Simulation summary

r²SCAN+rVV10 run on stannite ZnCu₂SiTe₄, molybdenum substitutional on silicon, site fraction 1/5 finished: net spin magnetization integrated over the cell = 2 Bohr magnetons, largest atomic spin magnetic moment = 1.610 Bohr magnetons
r2SCAN run on RuLaBa₂O₆ in R3̄, indium substitutional on ruthenium, site fraction 1/4 (remark: not the ground state; doubtful) finished: net spin magnetization integrated over the cell = 7 Bohr magnetons
PBEsol run on Zn3V2O8 in Cmce, Pt substituting for V, 1 in 4 finished: net spin magnetization integrated over the cell = 1 Bohr magnetons, largest atomic spin magnetic moment = 0.308 Bohr magnetons
HSE06 run on CoInF₆ in R3̄, neutral indium on the cobalt site, 32-atom supercell finished: net spin magnetization integrated over the cell = 12 Bohr magnetons, largest atomic spin magnetic moment = 3.333 Bohr magnetons
LDA run on VTiZr₂S₈ in P3̄m1, selenium substitutional on sulfur (site 1 of 4), site fraction 1/24 finished: net spin magnetization integrated over the cell = 3.035 Bohr magnetons, largest atomic spin magnetic moment = 1.031 Bohr magnetons
PBEsol run on In3Ga3AlP7 in R3m, Cd substituting for In (site 3 of 3), 1 in 9 (remark: doubtful: it relaxed to a cell whose proportions differ from the given one's by over 8%) finished: net spin magnetization integrated over the cell = 0.414 Bohr magnetons, largest atomic spin magnetic moment = 0.038 Bohr magnetons
r2SCAN run on NbTaAl₂O₈ in Cm, phosphorus substitutional on oxygen (site 6 of 8), P doping level: 12.5% finished: net spin magnetization integrated over the cell = 1 Bohr magnetons, largest atomic spin magnetic moment = 0.373 Bohr magnetons
GAM run on Na₂HSI in P2₁/m, phosphorus substitutional on sulfur, site fraction 1/8 finished: net spin magnetization integrated over the cell = 1.002 Bohr magnetons
r2SCAN run on langasite Ba₃Fe₃Si₂TaO₁₄, neutral vacant iron site, 46-atom supercell (remark: not the ground state) finished: net spin magnetization integrated over the cell = 22 Bohr magnetons, largest atomic spin magnetic moment = 3.923 Bohr magnetons
r2SCAN run on Y₃LaO₆ in R3, strontium substitutional on lanthanum, site fraction 1/4 finished: net spin magnetization integrated over the cell = 1 Bohr magnetons, largest atomic spin magnetic moment = 0.084 Bohr magnetons
r2SCAN run on cubic In₂O₃, beryllium substitutional on indium (site 2 of 2), site fraction 1/16 finished: net spin magnetization integrated over the cell = 1 Bohr magnetons, largest atomic spin magnetic moment = 0.302 Bohr magnetons
r²SCAN+D4 run on rhombohedral AlLaO₃, zinc substitutional on aluminum, site fraction 1/14 finished: net spin magnetization integrated over the cell = 1 Bohr magnetons, largest atomic spin magnetic moment = 0.129 Bohr magnetons
BEEF-vdW run on K3CoN6O12 in Fm-3, neutral N vacancy, 44-atom cell finished: net spin magnetization integrated over the cell = 1 Bohr magnetons, largest atomic spin magnetic moment = 0.404 Bohr magnetons
HSE06 run on W₆PCl₁₇ in Imm2, neutral fluorine interstitial defect, 24-atom supercell finished: net spin magnetization integrated over the cell = 1 Bohr magnetons
PBEsol+SOC run on monoclinic VInO₄ in C2/m, cadmium substitutional on indium (site 1 of 2), site fraction 1/4 finished: net spin magnetization integrated over the cell = 0.999 Bohr magnetons, largest atomic spin magnetic moment = 0.332 Bohr magnetons, magnitude of the largest atomic orbital magnetic moment = 0.002 Bohr magnetons
r2SCAN run on laurionite-type BaHOI, yttrium substitutional on barium, site fraction 1/8 finished: net spin magnetization integrated over the cell = 1 Bohr magnetons
HSE06 run on Ba2NiOsO6 in Fm-3m, La substituting for Ba, 1 in 8 finished: net spin magnetization integrated over the cell = 17 Bohr magnetons, largest atomic spin magnetic moment = 1.757 Bohr magnetons, spin polarisation near the Fermi level = 99.99 %
PBEsol run on CsCO₃ in R3̄c, neutral vacant cesium site, 40-atom supercell (remark: doubtful: the moment doesn't fit the electron count, so bands are partly filled on this k-mesh) finished: net spin magnetization integrated over the cell = 3.284 Bohr magnetons, largest atomic spin magnetic moment = 0.212 Bohr magnetons
LDA run on CsMnBiCl6 in P312, neutral Cl vacancy, 27-atom cell (remark: doubtful: the run may have ended in a false, metastable or unconverged electronic or spin state) finished: net spin magnetization integrated over the cell = 16 Bohr magnetons
r2SCAN run on Zn₃Cd₄Te₇ in Imm2, neutral copper interstitial defect, 28-atom supercell (remark: doubtful: the moment doesn't fit the electron count, so bands are partly filled on this k-mesh) finished: net spin magnetization integrated over the cell = 0.778 Bohr magnetons, largest atomic spin magnetic moment = 0.146 Bohr magnetons
PBEsol+U run on Ni₂CaP₂O₈ in R3̄, barium substitutional on calcium, site fraction 1/4 finished: net spin magnetization integrated over the cell = 0.000 Bohr magnetons, largest atomic spin magnetic moment = 1.726 Bohr magnetons
PBEsol run on MnBa₃Ge₂O₈ in P3̄m1, neutral vacant oxygen site (2-fold site), 28-atom supercell finished: net spin magnetization integrated over the cell = 10 Bohr magnetons, largest atomic spin magnetic moment = 4.057 Bohr magnetons
TASK run on Al₇InN₈ in Cm, neutral vacant aluminum site (site 3 of 5), 32-atom supercell finished: net spin magnetization integrated over the cell = 3 Bohr magnetons, largest atomic spin magnetic moment = 0.305 Bohr magnetons
mBJ run on RhNaSe₂ in R3̄m, chromium substitutional on rhodium, site fraction 1/7 finished: net spin magnetization integrated over the cell = 3 Bohr magnetons, largest atomic spin magnetic moment = 2.773 Bohr magnetons